First-principles data

formula & case & method & remark & E(0/-1) − E$_{V}$, with E$_{V}$ of amorphous Si$_{3}$N$_{4}$ [eV] \\
\hline
a Si dangling bond (backed by three N) with As in place of the Si near the interface of SiO2 on Si3N4 & 2.0 Å into the amorphous Si3N4 from interface 1 & DFT-r2SCAN & one site in one model; one charge is only metastable; the glass itself may hold the carrier; the same calculation in HSE06 missed its lab check & 3.76 \\